{"compound": "hydroxylated bixbyite Y2O3(111), with 3.1 bridging OH per nm²", "system": "Cl atom (in Cl3Hf; bonded to Hf; accepting an H bond from O) of the adsorbed product of the step O-H* + HfCl4 → O-HfCl3* + HCl, coverage 0.52 per nm²", "method": "r2SCAN ΔSCF on r2SCAN+rVV10 geometries", "remark": "not checked against measurements; the product may have lower forms", "core-level Cl 2p3/2 binding-energy shift (relative to Cl bonded to Hf in gaseous HfCl4) [eV]": -3.12, "initial-state part of the Cl 2p3/2 shift (relative to Cl bonded to Hf in gaseous HfCl4) [eV]": -2.20, "final-state (screening) part of the Cl 2p3/2 shift (relative to Cl bonded to Hf in gaseous HfCl4) [eV]": -0.92}
{"compound": "hydroxylated monoclinic HfO2(-111), with 2.3 terminal OH and 2.3 bridging OH per nm²", "system": "Cl atom (in Cl4Mo; bonded to Mo, and to Hf of the surface; Cl-Mo 2.50 Å, Cl-surface Hf 2.68 Å; one of 2 alike) of the adsorbed product of the step O-H* + MoCl5 → O-MoCl4* + HCl, coverage 0.76 per nm²", "method": "r2SCAN ΔSCF on r2SCAN+rVV10 geometries", "remark": "not checked against measurements; the product may have lower forms", "core-level Cl 2p3/2 binding-energy shift (relative to Cl bonded to H in gaseous HCl) [eV]": -3.68, "initial-state part of the Cl 2p3/2 shift (relative to Cl bonded to H in gaseous HCl) [eV]": -0.75, "final-state (screening) part of the Cl 2p3/2 shift (relative to Cl bonded to H in gaseous HCl) [eV]": -2.93}
{"compound": "clean RuAl(110)", "system": "Cl atom (bonded to Sn, and to Ru of the surface; Cl-Sn 2.73 Å, Cl-surface Ru 2.48 Å) of intact adsorbed SnCl4, coverage 1.00 × 10¹⁴ cm⁻²", "method": "PBEsol ΔSCF on r2SCAN+rVV10 geometries", "remark": "not checked against measurements; partly dissociated, with a bond stretched by over 18%; at best metastable, as a reacted form is lower", "core-level Cl 2p3/2 binding-energy shift (relative to Cl bonded to Sn in gaseous SnCl4, after adding the adsorbate-free surface's work function) [eV]": -3.45}
{"compound": "clean Ru(0001)", "system": "Cl atom (bonded to 3 Ru of the surface) of reacted HfCp2Cl2 (split into C10H10ClHf (on Ru) and Cl (on Ru)), coverage 0.99 × 10¹⁴ cm⁻²", "method": "r2SCAN ΔSCF on r2SCAN+rVV10 geometries", "remark": "not checked against measurements; other products may be lower", "core-level Cl 2p3/2 binding-energy shift (relative to Cl bonded to Hf in gaseous HfCp2Cl2, after adding the adsorbate-free surface's work function) [eV]": -0.17, "initial-state part of the Cl 2p3/2 shift (relative to Cl bonded to Hf in gaseous HfCp2Cl2, after adding the adsorbate-free surface's work function) [eV]": 2.60, "final-state (screening) part of the Cl 2p3/2 shift (relative to Cl bonded to Hf in gaseous HfCp2Cl2, after adding the adsorbate-free surface's work function) [eV]": -2.77}
{"compound": "Ge(100)-(2×1), with one OH and one H on each dimer, and every OH on the same side of the row", "system": "Cl atom (no bond to the surface; accepting 2 H bonds from O) of reacted SiMe3Cl (split into C3H9Si (on O) and Cl (with no bond to the surface)), coverage 0.78 per nm²", "method": "PBEsol ΔSCF on r2SCAN+rVV10 geometries", "remark": "not checked against measurements; other products may be lower", "core-level Cl 2p3/2 binding-energy shift (relative to Cl bonded to Si in gaseous SiMe3Cl) [eV]": -2.96}
{"compound": "F-terminated Si(100)-(2×1) (one F per dimer atom)", "system": "Cl atom (bonded to Mo; one of 2 alike) of intact adsorbed MoO2Cl2, coverage 0.85 × 10¹⁴ cm⁻²", "method": "r2SCAN ΔSCF on r2SCAN+rVV10 geometries", "remark": "not checked against measurements; a bond of the surface opens; less sure, as electrons probably drifted into a level that the hole pulls down", "core-level Cl 2p3/2 binding-energy shift (relative to Cl bonded to Mo in gaseous MoO2Cl2) [eV]": -1.80, "final-state (screening) part of the Cl 2p3/2 shift (relative to Cl bonded to Mo in gaseous MoO2Cl2) [eV]": -1.90}
{"compound": "clean Al(111)", "system": "Cl atom (in Cl4Mo; bonded to Mo, and to Al of the surface; one of 2 alike) of the adsorbed product of the step MoCl5 → MoCl4* + Cl*, coverage 0.91 × 10¹⁴ cm⁻²", "method": "PBEsol ΔSCF on r2SCAN+rVV10 geometries", "remark": "not checked against measurements; the product may have lower forms", "core-level Cl 2p3/2 binding-energy shift (relative to Cl bonded to H in gaseous HCl, after adding the adsorbate-free surface's work function) [eV]": -4.29}
{"compound": "clean AlN(10-10)", "system": "Cl atom (in AlCl2; bonded to Al, and to Al of the surface) of reacted AlCl3 (split into AlCl2 (on Al and N) and Cl (on Al)), coverage 1.08 × 10¹⁴ cm⁻²", "method": "HSE06 ΔSCF on r2SCAN+rVV10 geometries", "remark": "not checked against measurements; other products may be lower", "core-level Cl 2p3/2 binding-energy shift (relative to Cl bonded to Al in gaseous AlCl3) [eV]": -1.34}
{"compound": "dried amorphous SiO2 substrate with exposed, strained silicon sites and 1.4 × 10¹⁴ free OH groups per cm²", "system": "Cl atom (in CH3AlCl; bonded to Al; accepting an H bond from O) of reacted AlMe2Cl (split into CH3AlCl (on O) and CH3 (on Si)), coverage 0.69 × 10¹⁴ cm⁻²", "method": "PBEsol ΔSCF on r2SCAN+rVV10 geometries", "remark": "not checked against measurements; one small patch, and a learned potential made the glass; the surface is metastable, as it has a lower form; other products may be lower", "core-level Cl 2p3/2 binding-energy shift (relative to Cl bonded to Al in gaseous AlMe2Cl) [eV]": 0.21}
{"compound": "clean (0001) face of Al2O3 in the alpha phase", "system": "Cl atom (in Cl5Si2; bonded to Si, and to Al of the surface; Cl-Si 2.20 Å, Cl-surface Al 2.51 Å; one of 2 alike) of reacted Si2Cl6 (split into Cl5Si2 (on Al and O) and Cl (on Al)), coverage 0.73 × 10¹⁴ cm⁻²", "method": "HSE06 ΔSCF on r2SCAN+rVV10 geometries", "remark": "not checked against measurements; other products may be lower", "core-level Cl 2p3/2 binding-energy shift (relative to Cl bonded to Si in gaseous Si2Cl6) [eV]": -2.14}
{"compound": "pristine monoclinic ZrO2(-111)", "system": "Cl atom (in Cl3Hf; bonded to Hf) of the adsorbed product of the step HfCl4 → HfCl3* + Cl*, coverage 0.75 × 10¹⁴ cm⁻²", "method": "PBEsol ΔSCF on r2SCAN+rVV10 geometries", "remark": "not checked against measurements; the product may have lower forms", "core-level Cl 2p3/2 binding-energy shift (relative to Cl bonded to Hf in gaseous HfCl4) [eV]": -1.73}
{"compound": "clean W(110)", "system": "Cl atom (bonded to 3 W of the surface) of the adsorbed product of the step MoOCl4 → MoOCl3* + Cl*, coverage 0.88 × 10¹⁴ cm⁻²", "method": "r2SCAN ΔSCF on r2SCAN+rVV10 geometries", "remark": "not checked against measurements; not fully relaxed in its magnetic state; the product may have lower forms", "core-level Cl 2p3/2 binding-energy shift (relative to Cl bonded to Mo in gaseous MoOCl4, after adding the adsorbate-free surface's work function) [eV]": -1.32, "initial-state part of the Cl 2p3/2 shift (relative to Cl bonded to Mo in gaseous MoOCl4, after adding the adsorbate-free surface's work function) [eV]": 1.11, "final-state (screening) part of the Cl 2p3/2 shift (relative to Cl bonded to Mo in gaseous MoOCl4, after adding the adsorbate-free surface's work function) [eV]": -2.43}
{"compound": "clean Mo(110)", "system": "Cl atom (in Cl3Si; bonded to Si, and to 2 Mo of the surface) of the adsorbed product of the step SiCl4 → SiCl3* + Cl*, coverage 0.89 × 10¹⁴ cm⁻²", "method": "PBEsol ΔSCF on r2SCAN+rVV10 geometries", "remark": "not checked against measurements; the product may have lower forms", "core-level Cl 2p3/2 binding-energy shift (relative to Cl bonded to Si in gaseous SiCl4, after adding the adsorbate-free surface's work function) [eV]": -2.49}
{"compound": "clean InP(110)", "system": "Cl atom (bonded to In of the surface) of reacted HCl (split into Cl (on In) and H (on P)), coverage 0.68 × 10¹⁴ cm⁻²", "method": "PBEsol ΔSCF on r2SCAN+rVV10 geometries", "remark": "not checked against measurements; other products may be lower", "core-level Cl 2p3/2 binding-energy shift (relative to Cl bonded to H in gaseous HCl) [eV]": -4.95}
{"compound": "Ir(111), with a quarter layer of O in fcc hollows (2×2)", "system": "Cl atom (bonded to Ta, and to Ir of the surface; one of 2 alike) of intact adsorbed TaCl5, coverage 0.98 per nm²", "method": "PBEsol ΔSCF on r2SCAN+rVV10 geometries", "remark": "not checked against measurements; at best metastable, as a reacted form is lower; a bond of the surface opens", "core-level Cl 2p3/2 binding-energy shift (relative to Cl bonded to Ta in gaseous TaCl5, 2.32 Å from its heavy neighbour, after adding the adsorbate-free surface's work function) [eV]": -1.83}
{"compound": "bare amorphous InGaZnO4", "system": "Cl atom (bonded to Ta, and to Zn of the surface) of intact adsorbed TaCl5, coverage 0.86 per nm²", "method": "PBEsol ΔSCF on r2SCAN+rVV10 geometries", "remark": "not checked against measurements; one small patch, and a learned potential made the glass; partly dissociated, with a bond stretched by over 18%; a bond of the surface opens", "core-level Cl 2p3/2 binding-energy shift (relative to Cl bonded to Ta in gaseous TaCl5, 2.27 Å from its heavy neighbour) [eV]": -1.28}
{"compound": "clean NiSi(010) (Pnma setting, b the shortest axis)", "system": "Cl atom (in AlCl2; bonded to Al) of reacted AlMeCl2 (split into AlCl2 (on Ni and Si) and CH3 (on Si)), coverage 0.89 × 10¹⁴ cm⁻²", "method": "r2SCAN ΔSCF on r2SCAN+rVV10 geometries", "remark": "not checked against measurements; the thin slab distorts; the surface is metastable, as it has a lower form; other products may be lower", "core-level Cl 2p3/2 binding-energy shift (relative to Cl bonded to Al in gaseous AlMeCl2, after adding the adsorbate-free surface's work function) [eV]": -2.77, "initial-state part of the Cl 2p3/2 shift (relative to Cl bonded to Al in gaseous AlMeCl2, after adding the adsorbate-free surface's work function) [eV]": -0.64, "final-state (screening) part of the Cl 2p3/2 shift (relative to Cl bonded to Al in gaseous AlMeCl2, after adding the adsorbate-free surface's work function) [eV]": -2.13}
{"compound": "clean Cu(111)", "system": "Cl atom (in CH3Cl2Si; bonded to Si) of reacted SiMeCl3 (split into CH3Cl2Si (on Cu) and Cl (on Cu)), coverage 1.14 × 10¹⁴ cm⁻²", "method": "r2SCAN ΔSCF on r2SCAN+rVV10 geometries", "remark": "not checked against measurements; other products may be lower", "core-level Cl 2p3/2 binding-energy shift (relative to Cl bonded to Si in gaseous SiMeCl3, after adding the adsorbate-free surface's work function) [eV]": -2.53, "initial-state part of the Cl 2p3/2 shift (relative to Cl bonded to Si in gaseous SiMeCl3, after adding the adsorbate-free surface's work function) [eV]": -0.08, "final-state (screening) part of the Cl 2p3/2 shift (relative to Cl bonded to Si in gaseous SiMeCl3, after adding the adsorbate-free surface's work function) [eV]": -2.45}
{"compound": "TiN(111), with a full layer of NH in the places of the next N", "system": "Cl atom (in ClMoO2; bonded to Mo; accepting 2 H bonds from N) of the adsorbed product of the step N-H* + MoO2Cl2 → N-MoO2Cl* + HCl, coverage 1.08 per nm²", "method": "r2SCAN ΔSCF on r2SCAN+rVV10 geometries", "remark": "not checked against measurements; an idealized termination; the product may have lower forms", "core-level Cl 2p3/2 binding-energy shift (relative to Cl bonded to Mo in gaseous MoO2Cl2, after adding the adsorbate-free surface's work function) [eV]": -4.55, "initial-state part of the Cl 2p3/2 shift (relative to Cl bonded to Mo in gaseous MoO2Cl2, after adding the adsorbate-free surface's work function) [eV]": -2.48, "final-state (screening) part of the Cl 2p3/2 shift (relative to Cl bonded to Mo in gaseous MoO2Cl2, after adding the adsorbate-free surface's work function) [eV]": -2.07}
{"compound": "bare GaAs(110)", "system": "Cl atom (bonded to Ga of the surface) of reacted SiCl4 (split into Cl3Si (on As) and Cl (on Ga)), coverage 0.74 per nm²", "method": "HSE06 ΔSCF on r2SCAN+rVV10 geometries", "remark": "not checked against measurements; other products may be lower", "core-level Cl 2p3/2 binding-energy shift (relative to Cl bonded to Si in gaseous SiCl4) [eV]": -3.90}
{"compound": "clean Rh(111)", "system": "Cl atom (in Cl4Nb; bonded to Nb, and to Rh of the surface; one of 3 alike) of reacted NbCl5 (split into Cl4Nb (on Rh) and Cl (on Rh)), coverage 1.01 × 10¹⁴ cm⁻²", "method": "RPBE ΔSCF on r2SCAN+rVV10 geometries", "remark": "not checked against measurements; other products may be lower", "core-level Cl 2p3/2 binding-energy shift (relative to Cl bonded to Nb in gaseous NbCl5, the mean over its unlike such atoms, after adding the adsorbate-free surface's work function) [eV]": -2.25}
{"compound": "clean Co(0001)", "system": "Cl atom (in C3H7ClSi; bonded to Si, and to Co of the surface) of reacted Si(nPr)Cl3 (split into C3H7ClSi (on Co) and 2 × Cl (on Co)), coverage 1.19 × 10¹⁴ cm⁻²", "method": "r2SCAN ΔSCF on r2SCAN+rVV10 geometries", "remark": "not checked against measurements; other products may be lower", "core-level Cl 2p3/2 binding-energy shift (relative to Cl bonded to Si in gaseous Si(nPr)Cl3, after adding the adsorbate-free surface's work function) [eV]": -2.39, "initial-state part of the Cl 2p3/2 shift (relative to Cl bonded to Si in gaseous Si(nPr)Cl3, after adding the adsorbate-free surface's work function) [eV]": 0.39, "final-state (screening) part of the Cl 2p3/2 shift (relative to Cl bonded to Si in gaseous Si(nPr)Cl3, after adding the adsorbate-free surface's work function) [eV]": -2.78}
{"compound": "β-Si3N4(0001) with 6.0 NH2 and 6.0 NH per nm²", "system": "Cl atom (in Cl4H5HfN3Ta; bonded to Ta; Cl-Ta 2.40 Å) of the adsorbed product of the step Hf-N-H* + TaCl5 → Hf-N-TaCl4* + HCl (earlier: HfCl4 binds at N-H and loses Cl as HCl, then NH3 replaces the grafted group's Cl with NH2, releasing HCl (three times)), coverage 0.67 per nm²", "method": "HSE06 ΔSCF on r2SCAN+rVV10 geometries", "remark": "not checked against measurements; the product may have lower forms", "core-level Cl 2p3/2 binding-energy shift (relative to Cl bonded to Ta in gaseous TaCl5, the mean over its unlike such atoms) [eV]": -4.74}
{"compound": "bare cubic TaN(100), distorted", "system": "Cl atom (bonded to Si, and to Ta of the surface) of intact adsorbed SiMe3Cl, coverage 0.65 per nm²", "method": "PBEsol ΔSCF on r2SCAN+rVV10 geometries", "remark": "not checked against measurements; the thin slab distorts; the surface is metastable, as it has a lower form; the slab is probably too thin, so it may be 0.4 eV off; at best metastable, as a reacted form is lower; the hole is probably overscreened in this small cell", "core-level Cl 2p3/2 binding-energy shift (relative to Cl bonded to Si in gaseous SiMe3Cl, after adding the adsorbate-free surface's work function) [eV]": -0.73}